r2SCAN+U+rVV10 gives the (10-2) face of Pb5Ti5O14 (P1) (remark: may be polar) a surface energy of 1.13 J/m². DFT-r2SCAN gives the (100) face of Ho4SnSe3 (I4/mmm) (remark: on (100), N next to Ho, H to Ho and Sn) a r2SCAN activation energy for dissociation of adsorbed NH3 of 1.23 eV, a r2SCAN activation energy for NH3 dissociation from the gas phase of 0.22 eV, a NH3 dissociated-state energy with the fragments next to each other (r2SCAN meta-GGA) of -0.34 eV and an ETS for NH3 dissociation in r2SCAN of 0.216 eV. DFT-r2SCAN predicts that LiCu2Sn (P63/mmc) has a rigidity modulus of 50 GPa and an elastic modulus of 125 GPa. DFT-r2SCAN gives KAgO (I4/mmm) a D_calc of 4.11 g cm⁻³, an energy relative to the most stable decomposition products of -58 meV/atom and an atomization energy per atom of 3.07 eV per atom. Experimentally, KAgO (tetragonal, I-4) has a density of 4.01 g/cm³ (directly measured density). the study of doping limits (r2SCAN, against HSE06's band edges) gives GaAl2N3 (Cm) an n-type pinning energy below the CBM of -0.17 eV, a VBM-referenced Fermi energy at the hole-doping limit of 0.42 eV and a higher of the two doping limits, each measured into the gap from its band edge of 0.42 eV. DFT-r2SCAN predicts that the (211) face of Ti6ZnSn (Pm-3) has a workfunction of 3.70 eV. r2SCAN, against HSE06's band edges gives arsenic on the tungsten site in Sr7W4O19 (C2/m) a donor CTL below the CB minimum of 2.92 eV, an EA − EV of 1.38 eV and a deepest defect energy level (above the VBM or below the CBM, whichever is closer) of 1.38 eV. DFT-r2SCAN predicts that Li2Sn (Cmcm) has a D_calc of 3.85 g cm⁻³, an energy relative to the most stable decomposition products of 34 meV/atom, an atomization energy per atom of 2.52 eV per atom and a density of states at the Fermi energy of 0.25 per eV per atom.